DFT results

When Tb2CH2 (No. 164) is calculated with DFT (PBE), the crystallographic density D_x is 7.71 g/cc, the formation energy ΔE_cp relative to the most competing phases is 27 meV per atom and the DOS(E_F) is 0.08 per eV per atom.

When Ca2SnO4 (dicalcium stannate) (No. 55) is calculated with DFT (PBE), the crystallographic density D_x is 4.64 g/cc, the formation energy ΔE_cp relative to the most competing phases is -27 meV per atom and the cohesive energy (E_coh) is 5.25 eV/atom.

When CrVO4 (chromium(III) vanadate) (No. 109) is calculated with r2SCAN meta-GGA, the crystallographic density D_x is 4.76 g/cc, the formation energy ΔE_cp relative to the most competing phases is 47 meV per atom and the cohesive energy (E_coh) is 5.71 eV/atom.

When Cs3MnI5 (I4/mcm) is calculated with r2SCAN+rVV10, the crystallographic density D_x is 4.36 g/cc, the formation energy ΔE_cp relative to the most competing phases is -2 meV per atom and the cohesive energy (E_coh) is 2.94 eV/atom.

We ran DFT (PBE) on BaTiO3 (barium titanium oxide) (No. 38) and found that its crystallographic density D_x is 5.78 g/cc, its formation energy ΔE_cp relative to the most competing phases is -25 meV per atom and its cohesive energy (E_coh) is 6.41 eV/atom. When BaTiO3 (tetragonal, P4mm) is measured, the density is 6.02 g/cm³ (calculated from crystal structure).

We ran r2SCAN meta-GGA on Cr4Ni3PdAs4 (Pm) and found that its crystallographic density D_x is 7.82 g/cc, its formation energy ΔE_cp relative to the most competing phases is 15 meV per atom, its cohesive energy (E_coh) is 3.95 eV/atom and its DOS(E_F) is 0.21 per eV per atom.

We ran r2SCAN+U on corundum-type Mn2O3 (R-3c) and found that its crystallographic density D_x is 5.08 g/cc, its formation energy ΔE_cp relative to the most competing phases is 63 meV per atom and its DOS(E_F) is 0.29 per eV per atom. In the lab, Mn2O3 (phase not stated) shows a density of 4.8 g/cm³.

When Li5Ni2H13 (P3m1) is calculated with r2SCAN meta-GGA, the crystallographic density D_x is 1.78 g/cc, the formation energy ΔE_cp relative to the most competing phases is 35 meV per atom and the cohesive energy (E_coh) is 2.63 eV/atom.

We ran r2SCAN+U on vanadium(IV) oxide(B) and found that its crystallographic density D_x is 4.04 g/cc, its formation energy ΔE_cp relative to the most competing phases is 8 meV per atom and its DOS(E_F) is 0.25 per eV per atom. As measured, it has a density of 4.05 g/cm³ (VO2(B)).

When Tl2CuBeCl6 (P21/m) is calculated with r2SCAN+rVV10, the crystallographic density D_x is 4.62 g/cc, the formation energy ΔE_cp relative to the most competing phases is 36 meV per atom and the cohesive energy (E_coh) is 3.30 eV/atom.

When YSc2NbN4 (No. 139) is calculated with r2SCAN meta-GGA, the crystallographic density D_x is 5.74 g/cc, the formation energy ΔE_cp relative to the most competing phases is 137 meV per atom, the cohesive energy (E_coh) is 6.55 eV/atom and the DOS(E_F) is 0.30 per eV per atom.

When CsMnVO4 (No. 166) is calculated with PBE+U, the crystallographic density D_x is 3.45 g/cc.

When BiTh3N3 (No. 186) is calculated with DFT (PBE), the crystallographic density D_x is 10.60 g/cc, the formation energy ΔE_cp relative to the most competing phases is 169 meV per atom, the cohesive energy (E_coh) is 6.66 eV/atom and the DOS(E_F) is 0.16 per eV per atom.

When CsCdSbTe3 (No. 63) is calculated with r2SCAN+rVV10, the crystallographic density D_x is 5.66 g/cc, the formation energy ΔE_cp relative to the most competing phases is 0 meV per atom and the cohesive energy (E_coh) is 2.69 eV/atom.

We ran r2SCAN meta-GGA on AgAuF4 (silver tetrafluoroaurate) (No. 140) and found that its crystallographic density D_x is 7.17 g/cc, its formation energy ΔE_cp relative to the most competing phases is -87 meV per atom and its cohesive energy (E_coh) is 2.93 eV/atom.

When TlFe2F7 (No. 4) is calculated with r2SCAN+U, the crystallographic density D_x is 4.79 g/cc and the formation energy ΔE_cp relative to the most competing phases is 30 meV per atom.